crystal  case  theory  remark  result
low-density amorphous InGaZnO4 (5.24 g/cm³)  In atom (bonded to 5 O at 2.06 to 2.29 Å), pristine, quenched model 6  LAK on r2SCAN geometries  such values missed their lab check, which had only other elements; a learned potential made the glass; the sign means little, as η is near 1  C_Q (e²qQ/h) of ¹¹⁵In -167 MHz
a-InGaO (In:Ga = 3:1)  In atom (bonded to 5 O and 1 H; to 5 O without the defect; 1.92 Å from the defect) at interstitial H (charge -1; as H on metal; nearest metals In at 1.8 Å, In at 1.9 Å, Ga at 2.8 Å, Ga at 3.2 Å and In at 3.5 Å)  r2SCAN meta-GGA  such values missed their lab check, which had only other elements; a learned potential made the glass; usually not the lowest form at this charge  C_Q (e²qQ/h) of ¹¹⁵In 303 MHz; ηQ 0.52
amorphous In2O3  In atom (bonded to 6 O at 2.08 to 2.31 Å), defect-free, quenched sample 1  r2SCAN meta-GGA  such values missed their lab check, which had only other elements; a learned potential made the glass  C_Q (e²qQ/h) of ¹¹⁵In 237 MHz; ηQ 0.38